{"compound": "monoclinic Cd1 O3 Sn1", "space_group": "Cm", "system": "under biaxial strain of +2% in the (100) plane", "method": "MACE-MPA-0 (machine-learned potential)", "elastic strain energy [meV atom⁻¹]": 9.372, "average in-plane normal stress (+ tensile, − compressive) [GPa]": 5.508}